Calculated properties

According to transition-state theory on rev-vdW-DF2//r²SCAN+rVV10 (no better than guessing on published processes), the initial uptake of RuO4 after the inhibitor iodoethane (100 Pa; a full layer wherever it stays) on bare Ru(0001) versus amorphous SiO2 with 4.1 OH per nm² (precursor at 10 Pa) (remark: this method missed its lab check on sticking probabilities; first steps on ideal surfaces, not a film's selectivity; one patch of a glass that a learned potential made; the limits are for a further step that takes 1 s or no time; the slab has a lower form; this approach missed its lab check on selectivity; uptake on Ru(0001) may be too high) has a lower limit of log10 of the uptake rate on Ru(0001) over that on SiO2 (150 °C) of 12.2, a lower limit of log10 of the uptake rate on Ru(0001) over that on SiO2 (250 °C) of 10.7, a lower limit of log10 of the uptake rate on Ru(0001) over that on SiO2 (350 °C) of 9.6, a upper limit of log10 of the uptake rate on Ru(0001) over that on SiO2 (150 °C) of 24.7, a upper limit of log10 of the uptake rate on Ru(0001) over that on SiO2 (250 °C) of 23.1 and a upper limit of log10 of the uptake rate on Ru(0001) over that on SiO2 (350 °C) of 21.9.